Simulation summary

Measurements on unstrained ScN (Fm-3m) find a band gap of 0.9 eV. We ran DFT-LDA on ScN [Fm3̄m, #225] (under uniaxial strain of -2% in the [111] direction) and found that its calculated bandgap is 0.0 eV.
When Ca₂ZrPbO₆ [P4/mmm, #123] is calculated with SevenNet-l3i5 (machine-learned potential), the lowest zone-centre optic mode frequency (negative when imaginary) is -173.5 1/cm.
When AsAlO₃ [R3m, #160] (under 3 GPa pressure) is calculated with DFT (PBE), the dilatation ΔV/V is -2.837 %.
We ran WC on B2 VMn and found that its N(EF) is 0.284 states/eV per atom, its mean Fermi speed is 5.893 10⁵ m/s, its G_VRH is 131.1 GPa, its modulus of elasticity (Hill average) is 338.8 GPa, its C11 is 541.2 GPa and its C12 is 136.9 GPa.
As measured, CaTiO3 (orthorhombic perovskite, Pnma) at ambient pressure has a smallest direct gap of 3.5 eV (Gamma-Gamma, approximate). We ran r²SCANh on cubic CaTiO3 [Pm-3m] (at 3 GPa) and found that its calculated min. direct gap is 3.696 eV.
When half-Heusler MgCuSn is calculated with PET-OMat-S (machine-learned potential), the K0 is 69 GPa.
When Ni₂InCrO₅ [Cmcm, #63] is calculated with PBE+U, the cell length a is 3.521 Å, the unit cell dimension b is 5.757 Å and the c-axis lattice parameter is 22.10 Å.
We ran PET-OMAD-S+D3(BJ) (machine-learned potential) on YSeH [P6̄m2, #187] (+2.4% [112̄0] uniaxial strain, lateral dimensions fixed) and found that its lowest zone-centre optic mode frequency (negative when imaginary) is 199.1 1/cm.
When InAl2N3 [Cmc21] (+1% biaxial strain in the (001) plane) is calculated with DFT (r2SCAN), the maximum distance from N to its first-shell neighbors is 1.905 Å and the strain along the (001) plane normal is -0.621 %.
When a sheet of Al2NCl is calculated with DFT (PBE), the calculated bandgap is 2.5 eV.
We ran DFT (PBE) on Zn₂SSe [P3m1, #156] (+1.5% [112̄0] uniaxial strain, lateral dimensions fixed) and found that its lowest zone-centre optic mode frequency (negative when imaginary) is 64.08 1/cm.
We ran SevenNet-l3i5 (machine-learned potential) on CdHgS2 [P3m1] (remark: without LO-TO splitting) and found that its top zone-centre optical mode is 271 1/cm.
When Na₂CaZrO₄ [P1̄, #2] is calculated with DFT (PBEsol), the average volume per atom is 13 Å3/atom.
We ran PET-OMat-S (machine-learned potential) on InLi3Se2 [Cmme] and found that its ΔEf is -0.7 eV atom⁻¹.
When SrMg2PAs [P4mm] is calculated with DFT (PBEsol), the electron effective mass is 0.35 m_e.
We ran optB88-vdW on VSi₂ [I4/mmm, #139] and found that its N(E) within ~0.2 eV of EF is 0.422 states/eV per atom.